Relaxed structures from a DFT study of these cases:
- tetraisopropoxohafnium adsorbed on a full inhibitor layer of aniline (bound by aniline + OH* → C6H6N* + H2O; 4.2 per nm²) on amorphous HfO2 with 6.7 OH per nm²
- the reaction [C6H6N]* + Hf(OiPr)4 → OiPr* + [C6H6N]Hf(OiPr)3 (Hf(OiPr)4 = tetraisopropoxohafnium) at a full inhibitor layer of aniline (bound by aniline + OH* → C6H6N* + H2O; 4.2 per nm²) on amorphous HfO2 with 6.7 OH per nm²
- the reaction O-H* + Hf(OiPr)4 → O-Hf(OiPr)3* + iPrOH (Hf(OiPr)4 = tetraisopropoxohafnium) at a full inhibitor layer of aniline (bound by aniline + OH* → C6H6N* + H2O; 4.2 per nm²) on amorphous HfO2 with 6.7 OH per nm²
- tetraisopropoxohafnium adsorbed on a full inhibitor layer of aniline (bound by aniline + OH* → C6H6N* + H2O; 4.2 per nm²), less one molecule per cell, on amorphous HfO2 with 6.7 OH per nm²
- the reaction [C6H6N]* + Hf(OiPr)4 → OiPr* + [C6H6N]Hf(OiPr)3 (Hf(OiPr)4 = tetraisopropoxohafnium) at a full inhibitor layer of aniline (bound by aniline + OH* → C6H6N* + H2O; 4.2 per nm²), less one molecule per cell, on amorphous HfO2 with 6.7 OH per nm²
- the reaction O-H* + Hf(OiPr)4 → O-Hf(OiPr)3* + iPrOH (Hf(OiPr)4 = tetraisopropoxohafnium) at a full inhibitor layer of aniline (bound by aniline + OH* → C6H6N* + H2O; 4.2 per nm²), less one molecule per cell, on amorphous HfO2 with 6.7 OH per nm²

They can include metastable forms and reference structures, such as a clean host or a free molecule. Learned potentials proposed many of the starting structures, and made any amorphous part.

A slab (C24H34Hf28N4O59), relaxed in r2SCAN+rVV10 with the first 49 atoms held:
149
Lattice="11.0452 0 0 -0.3012 10.8186 0 0 0 30" pbc="T T F"
H 3.936 6.808 6
O 4.147 7.473 6.655
H 0.503 1.544 7.021
H 2.618 3.776 7.005
O 1.034 0.885 7.479
O 1.971 3.436 7.627
H 6.892 8.544 7.691
O 1.544 9.102 7.87
O 9.528 8.735 8.066
Hf 3.057 7.979 8.209
H 4.377 10.627 8.22
O 2.018 6.307 8.3
O 4.565 9.685 8.312
O 6.901 8.257 8.61
Hf -0.088 9.996 8.559
O 10.165 4.413 8.75
Hf 2.333 1.742 8.914
O 4.261 1.958 8.916
Hf 1.026 4.792 8.981
H 6.879 6.044 8.958
O 9.872 0.572 9.287
O 6.962 5.309 9.578
O 7.571 2.533 9.751
Hf 8.725 8.243 9.782
O 1.72 0.124 9.932
Hf 5.617 9.168 10.042
O 1.548 3.061 10.13
Hf 8.717 4.309 10.109
O 3.958 7.954 10.117
Hf 5.618 2.347 10.356
O 9.403 6.454 10.389
O 10.53 9.066 10.431
O 5.564 0.263 10.567
Hf 8.797 1.012 10.78
O 7.66 9.826 10.836
O 0.983 5.385 10.872
O 5.046 4.194 10.951
O 6.887 7.56 10.973
O 9.74 2.813 11.216
Hf 6.206 5.764 11.69
O 1.466 8.172 11.661
Hf 0.733 10.249 11.7
Hf -0.152 6.857 11.828
Hf 0.517 3.438 11.92
O 7.726 4.499 11.956
O 4.279 2.079 12.061
O 6.846 1.814 12.203
Hf 3.387 7.977 12.179
O 5.192 9.052 12.168
O 9.964 0.186 12.264
O 0.999 1.493 12.351
O 4.178 6.127 12.353
Hf 5.157 0.297 12.647
O 10.283 5.037 12.592
O 2.789 10.193 12.556
Hf 4.044 3.952 12.818
O 9.398 8.109 12.803
Hf 7.374 8.69 12.761
O 2.07 4.026 13.144
O 6.75 6.887 13.478
O 6.702 10.459 13.512
Hf 7.481 3.156 13.567
O 5.809 4.338 13.613
O 0.437 9.911 13.729
O 0.386 6.868 13.907
Hf 10.778 1.07 13.987
O -0.049 3.155 14.209
O 2.989 8.111 14.241
O 8.853 1.757 14.301
O 4.463 0.042 14.564
Hf 10.246 5.15 14.577
O 3.873 2.812 14.788
O 8.294 4.708 14.819
Hf 10.143 8.617 14.754
Hf 2.233 10.091 14.771
O 7.921 8.746 14.895
O 6.495 1.91 14.954
H 5.717 4.953 14.985
O 1.582 1.225 15.074
Hf 1.875 3.355 15.1
Hf 7.896 0.162 15.174
O 3.184 5.208 15.174
Hf 7.482 6.661 15.387
Hf 1.899 6.827 15.366
O 9.614 10.539 15.378
O 9.496 6.829 15.602
O 0.755 5.034 15.831
Hf 4.849 1.505 15.919
O 5.828 5.393 15.907
O 0.948 8.621 15.863
H 7.625 3.477 16.619
O 6.526 0.168 16.723
N 3.118 10.678 16.851
Hf 4.152 4.904 16.963
O 2.625 3.412 17.115
O 3.054 6.756 17.125
H 3.866 10.012 17.059
H 0.882 0.632 17.236
N 6.924 7.356 17.311
H 9.449 8.183 17.535
H 6.289 10.413 17.508
H 6.01 7.053 17.635
N 5.212 2.931 17.656
C 7.631 3.35 17.691
H 2.204 3.023 17.892
H 9.716 3.802 17.867
H 2.957 7.227 17.963
C 2.829 0.265 18.067
C 1.503 0.718 18.119
C 7.391 8.349 18.139
C 8.743 8.739 18.139
H 4.515 2.66 18.351
C 6.441 3.041 18.356
C 8.808 3.539 18.403
H 10.25 10.005 18.947
N 4.475 5.409 18.98
C 6.53 9.024 19.034
C 9.197 9.752 18.968
H 5.492 8.708 19.094
C 3.586 0.321 19.249
H 4.308 10.775 19.238
C 0.991 1.28 19.284
H -0.037 1.628 19.291
H 5.364 5.015 19.29
H 1.935 6.17 19.356
C 6.473 2.905 19.75
C 8.829 3.422 19.79
C 8.335 10.42 19.833
C 7 10.033 19.868
C 4.008 6.283 19.952
C 2.651 6.657 20.011
H 5.555 2.664 20.279
H 9.745 3.593 20.344
C 3.061 0.861 20.415
C 1.766 1.368 20.437
H 8.996 0.397 20.471
C 7.654 3.096 20.456
H 6.311 10.523 20.549
H 5.921 6.546 20.898
C 4.873 6.831 20.916
C 2.207 7.594 20.937
H 1.159 7.873 20.946
H 3.673 0.889 21.31
H 1.36 1.805 21.342
H 7.65 2.997 21.536
C 4.416 7.745 21.85
C 3.084 8.153 21.858
H 5.113 8.155 22.572
H 2.734 8.88 22.579

A slab (C36H62Hf29N4O63), relaxed in r2SCAN+rVV10 with the first 49 atoms held:
194
Lattice="11.0452 0 0 -0.3012 10.8186 0 0 0 35" pbc="T T F"
H 3.936 6.808 6
O 4.147 7.473 6.655
H 0.503 1.544 7.021
H 2.618 3.776 7.005
O 1.034 0.885 7.479
O 1.971 3.436 7.627
H 6.892 8.544 7.691
O 1.544 9.102 7.869
O 9.528 8.735 8.066
Hf 3.057 7.979 8.209
H 4.377 10.627 8.22
O 2.018 6.307 8.3
O 4.565 9.685 8.311
O 6.901 8.257 8.61
Hf -0.088 9.996 8.559
O 10.165 4.413 8.75
Hf 2.333 1.742 8.914
O 4.261 1.958 8.916
Hf 1.026 4.792 8.981
H 6.879 6.044 8.958
O 9.872 0.572 9.287
O 6.962 5.309 9.578
O 7.571 2.533 9.751
Hf 8.725 8.243 9.782
O 1.72 0.124 9.932
Hf 5.617 9.168 10.042
O 1.548 3.061 10.13
Hf 8.717 4.309 10.109
O 3.958 7.954 10.117
Hf 5.618 2.347 10.356
O 9.403 6.454 10.389
O 10.53 9.066 10.431
O 5.564 0.263 10.567
Hf 8.797 1.012 10.78
O 7.66 9.826 10.836
O 0.983 5.385 10.872
O 5.046 4.194 10.951
O 6.887 7.56 10.973
O 9.74 2.813 11.216
Hf 6.206 5.764 11.69
O 1.466 8.172 11.661
Hf 0.733 10.249 11.7
Hf -0.152 6.857 11.828
Hf 0.517 3.438 11.92
O 7.726 4.499 11.956
O 4.279 2.079 12.061
O 6.846 1.814 12.203
Hf 3.387 7.977 12.179
O 5.192 9.052 12.168
O 9.975 0.188 12.258
O 4.164 6.135 12.349
O 1.012 1.5 12.365
Hf 5.158 0.306 12.646
O 10.28 5.037 12.586
O 2.784 10.171 12.569
Hf 4.035 3.95 12.778
O 9.407 8.1 12.796
Hf 7.375 8.705 12.757
O 2.062 4.128 13.18
O 6.725 6.908 13.465
O 6.69 10.476 13.513
Hf 7.406 3.177 13.608
O 5.766 4.388 13.608
O 0.423 9.906 13.734
O 0.404 6.84 13.925
Hf 10.755 1.072 13.995
O -0.039 3.148 14.188
O 8.823 1.775 14.278
O 3.01 8.075 14.273
O 4.41 0.154 14.546
O 3.847 2.804 14.594
Hf 10.242 5.126 14.566
Hf 2.227 10.083 14.749
O 8.259 4.754 14.76
Hf 10.133 8.606 14.752
O 7.926 8.741 14.849
O 1.558 1.212 15.091
O 6.463 1.947 15.052
Hf 1.906 3.338 15.083
Hf 7.857 0.197 15.176
H 5.414 5.23 15.216
Hf 7.468 6.647 15.344
Hf 1.911 6.805 15.41
O 9.582 10.535 15.379
O 3.201 5.125 15.531
O 9.487 6.813 15.582
O 0.761 4.989 15.829
Hf 4.702 1.618 15.915
O 0.951 8.587 15.868
O 5.691 5.64 16.074
O 6.022 10.716 16.547
N 3.112 10.646 16.79
H 3.947 10.067 16.896
O 2.997 2.948 16.967
H 0.825 0.308 17.281
O 2.854 6.761 17.326
N 7.19 7.495 17.301
H 6.196 10.191 17.334
H 9.811 4.663 17.354
Hf 4.099 4.952 17.354
H 6.213 7.754 17.415
H 10.716 2.35 17.531
C 9.144 3.826 17.534
H 7.399 5.066 17.542
C 7.78 4.059 17.645
H 2.58 2.483 17.708
C 9.659 2.547 17.671
N 5.49 3.143 17.72
H 9.804 7.124 17.767
C 6.892 3.013 17.887
H 1.111 4.546 17.951
H 2.797 7.445 18
C 2.506 10.797 18.048
C 8.805 1.525 18.086
C 1.441 0.273 18.172
C 7.959 8.142 18.237
H 9.187 0.533 18.303
C 7.452 1.78 18.251
C 9.327 7.834 18.429
H 5.048 2.598 18.471
H 6.799 1.005 18.63
H 6.062 6.377 18.891
C 0.984 4.434 19.028
N 5.091 6.11 19.048
H 6.334 9.308 19.039
C 7.397 9.085 19.12
H 4.338 10.503 19.144
H 0.062 3.885 19.201
C 3.275 10.722 19.218
H 2.152 2.659 19.346
C 0.883 0.48 19.428
O 3.382 4.317 19.363
H 10.876 0.712 19.51
H 0.847 5.429 19.457
C 10.038 8.38 19.482
H 0.042 8.122 19.595
C 2.125 3.702 19.694
H 2.462 6.494 19.669
C 4.534 6.968 20.033
H 9.159 4.132 20.209
C 8.11 9.602 20.192
C 3.149 7.043 20.289
C 9.435 9.245 20.396
C 3.005 0.104 20.463
H 8.202 6.439 20.474
C 1.653 0.386 20.58
O 5.323 2.55 20.767
Hf 5.064 4.492 20.786
H 6.44 7.609 20.774
H 7.92 1.909 20.909
C 5.374 7.662 20.923
H 7.615 10.281 20.876
H 5.785 0.598 21.088
C 9.267 4.714 21.125
O 6.883 5.024 21.121
H 10.209 5.263 21.085
C 1.882 3.63 21.188
H 9.994 9.646 21.231
H 3.626 0.033 21.341
C 8.113 5.688 21.273
H 0.912 3.16 21.359
C 2.652 7.758 21.371
H 1.579 7.783 21.533
H 1.207 0.548 21.554
C 5.893 1.565 21.607
H 1.864 4.631 21.625
H 2.642 3.036 21.693
C 7.369 1.838 21.848
H 9.307 4.028 21.974
C 4.868 8.388 21.99
C 3.503 8.43 22.236
H 7.477 2.786 22.377
H 7.811 1.048 22.462
O 4.299 4.762 22.519
C 8.177 6.388 22.622
H 5.56 8.905 22.648
H 9.135 6.902 22.733
H 7.38 7.123 22.732
H 4.079 1.437 22.8
C 5.159 1.496 22.939
H 3.109 8.98 23.082
H 8.077 5.653 23.425
H 5.489 0.628 23.517
H 5.37 2.397 23.518
H 3.118 6.062 23.54
C 3.823 5.247 23.752
H 2.264 3.747 23.913
H 5.494 6.584 24.018
C 3.08 4.155 24.509
C 4.979 5.798 24.569
H 3.756 3.341 24.775
H 5.695 5.001 24.783
H 2.659 4.564 25.43
H 4.622 6.209 25.516

A slab (C21H35Hf28N3O60), relaxed in r2SCAN+rVV10 with the first 49 atoms held:
147
Lattice="11.0452 0 0 -0.3012 10.8186 0 0 0 35" pbc="T T F"
H 3.936 6.808 6
O 4.147 7.473 6.655
H 0.503 1.544 7.021
H 2.618 3.776 7.005
O 1.034 0.885 7.479
O 1.971 3.436 7.627
H 6.892 8.544 7.691
O 1.544 9.102 7.869
O 9.528 8.735 8.066
Hf 3.057 7.979 8.209
H 4.377 10.627 8.22
O 2.018 6.307 8.3
O 4.565 9.685 8.311
O 6.901 8.257 8.61
Hf -0.088 9.996 8.559
O 10.165 4.413 8.75
Hf 2.333 1.742 8.914
O 4.261 1.958 8.916
Hf 1.026 4.792 8.981
H 6.879 6.044 8.958
O 9.872 0.572 9.287
O 6.962 5.309 9.578
O 7.571 2.533 9.751
Hf 8.725 8.243 9.782
O 1.72 0.124 9.932
Hf 5.617 9.168 10.042
O 1.548 3.061 10.13
Hf 8.717 4.309 10.109
O 3.958 7.954 10.117
Hf 5.618 2.347 10.356
O 9.403 6.454 10.389
O 10.53 9.066 10.431
O 5.564 0.263 10.567
Hf 8.797 1.012 10.78
O 7.66 9.826 10.836
O 0.983 5.385 10.872
O 5.046 4.194 10.951
O 6.887 7.56 10.973
O 9.74 2.813 11.216
Hf 6.206 5.764 11.69
O 1.466 8.172 11.661
Hf 0.733 10.249 11.7
Hf -0.152 6.857 11.828
Hf 0.517 3.438 11.92
O 7.726 4.499 11.956
O 4.279 2.079 12.061
O 6.846 1.814 12.203
Hf 3.387 7.977 12.179
O 5.192 9.052 12.168
O 9.967 0.188 12.264
O 1.003 1.494 12.354
O 4.178 6.127 12.353
Hf 5.154 0.296 12.644
O 10.279 5.036 12.588
O 2.789 10.191 12.555
Hf 4.043 3.953 12.818
O 9.397 8.111 12.8
Hf 7.373 8.691 12.759
O 2.068 4.037 13.149
O 6.749 6.889 13.478
O 6.702 10.461 13.507
Hf 7.479 3.158 13.567
O 5.806 4.338 13.613
O 0.438 9.913 13.729
O 0.381 6.869 13.905
Hf 10.784 1.074 13.99
O -0.046 3.156 14.206
O 2.987 8.105 14.246
O 8.855 1.757 14.294
O 4.464 0.026 14.564
Hf 10.237 5.147 14.571
O 3.866 2.802 14.78
O 8.286 4.705 14.827
Hf 10.142 8.617 14.751
Hf 2.231 10.081 14.771
O 7.921 8.749 14.893
O 6.499 1.912 14.953
H 5.689 4.974 14.997
O 1.582 1.228 15.085
Hf 1.879 3.366 15.105
Hf 7.901 0.161 15.166
O 3.192 5.208 15.201
Hf 7.477 6.661 15.386
Hf 1.891 6.813 15.37
O 9.616 10.54 15.38
O 9.491 6.829 15.597
O 0.744 5.036 15.819
Hf 4.853 1.499 15.901
O 5.813 5.41 15.913
O 0.946 8.622 15.861
O 6.532 0.157 16.716
H 7.541 3.602 16.692
N 3.119 10.667 16.854
Hf 4.163 4.911 17.017
O 2.59 3.464 17.144
H 3.88 10.015 17.052
H 0.894 0.645 17.223
O 2.935 6.71 17.189
N 6.938 7.36 17.31
H 6.313 10.415 17.507
H 9.487 8.097 17.557
N 5.152 2.876 17.663
C 7.555 3.359 17.745
H 6.045 7.035 17.664
H 2.222 2.945 17.871
H 9.63 3.834 17.962
H 2.854 7.179 18.022
C 2.826 0.233 18.069
C 1.503 0.701 18.116
C 7.431 8.334 18.142
C 8.797 8.67 18.166
H 4.446 2.59 18.343
C 6.375 2.954 18.377
C 8.732 3.49 18.469
O 4.621 5.455 18.821
H 5.529 8.778 19.046
C 6.585 9.038 19.029
C 9.281 9.639 19.027
H 10.344 9.848 19.029
C 3.566 0.25 19.265
C 0.979 1.231 19.291
H 10.999 1.586 19.29
H 4.292 10.713 19.253
C 6.422 2.653 19.741
C 8.766 3.21 19.831
C 7.082 10.007 19.893
C 8.435 10.323 19.896
H 5.513 2.337 20.244
C 4.557 5.621 20.218
H 2.506 6.326 20.183
H 3.731 7.619 20.177
C 3.026 0.758 20.439
H 9.681 3.335 20.398
H 6.683 5.331 20.403
C 1.734 1.273 20.459
C 7.603 2.78 20.458
H 6.184 7.027 20.451
H 9.123 0.265 20.561
C 3.477 6.632 20.579
H 6.404 10.526 20.563
H 4.277 4.647 20.651
C 5.918 6.017 20.764
H 3.627 0.761 21.342
H 1.316 1.681 21.371
H 7.609 2.555 21.519
H 3.383 6.733 21.662
H 5.911 5.988 21.857

A molecule (C15H27HfNO3), relaxed in r2SCAN+rVV10:
47
C15H27HfNO3
N 0.901 1.474 -1.402
C -0.22 1.912 -2.088
C -1.378 1.116 -2.125
C -2.523 1.551 -2.773
C -2.552 2.785 -3.416
C -1.406 3.574 -3.4
C -0.258 3.15 -2.748
H 1.683 2.107 -1.517
H -1.369 0.135 -1.656
H -3.4 0.914 -2.783
H -3.446 3.121 -3.924
H -1.406 4.536 -3.9
H 0.625 3.781 -2.737
Hf 0.952 -0.034 0.018
C 0.068 -3.836 0.211
C -0.026 -2.992 -1.049
C -1.453 -2.882 -1.561
O 0.484 -1.705 -0.794
H 1.1 -3.885 0.561
H -0.285 -4.853 0.029
H -0.546 -3.393 1
H 0.598 -3.446 -1.831
H -1.489 -2.267 -2.461
H -2.086 -2.421 -0.798
H -1.858 -3.868 -1.797
C -1.671 2.35 1.65
C -1.466 0.894 2.034
C -2.675 0.038 1.696
O -0.332 0.387 1.366
H -1.864 2.429 0.578
H -0.781 2.935 1.885
H -2.518 2.776 2.19
H -1.269 0.827 3.112
H -2.892 0.109 0.628
H -2.485 -1.007 1.946
H -3.554 0.373 2.25
C 3.836 -1.847 1.826
C 3.78 -0.343 1.616
C 3.59 0.413 2.919
O 2.731 -0.029 0.728
H 3.937 -2.363 0.87
H 2.917 -2.189 2.31
H 4.68 -2.121 2.461
H 4.714 -0.015 1.142
H 2.656 0.106 3.395
H 3.544 1.487 2.734
H 4.413 0.215 3.608
